DFT results

- Ti7C in R3m: r2SCAN meta-GGA E_f -0.24 eV atom⁻¹
- HfRh2Be in Fm-3m: phonons alone in r2SCAN, at 300 K electron MFP at 300 K from r²SCAN 32.4 nm
- hexagonal zirconium molybdenum telluride (Zr6MoTe2) in #189: r2SCAN meta-GGA density 7.54 g/cm^3, ΔE vs. competing phases 41 meV/atom, cohesive energy 5.41 eV atom⁻¹, N(EF) 0.85 per eV per atom
- hexagonal ZrCl2 (zirconium(II) chloride) in #194: DD-r2SCANH with spin-orbit coupling computed band gap Eg 1.50 eV
- Ti5Te4 in I4/m: r2SCAN+rVV10 E_f -0.79 eV atom⁻¹
- NaAgSb in P4/nmm: r2SCAN meta-GGA magnetic moment 0.00 μ_B/atom
- trigonal intermetallic TiNb10Cu in #156: r2SCAN meta-GGA density 8.28 g/cm^3, ΔE vs. competing phases 68 meV/atom, cohesive energy 6.01 eV atom⁻¹, N(EF) 1.23 per eV per atom
- rhombohedral TlInSe2 (thallium indium selenide) in #166, temperature: 600, carriers: electrons, doping: 19: strained cells' stresses (r2SCAN+rVV10) longitudinal modulus CL as entered in AMSET 80 GPa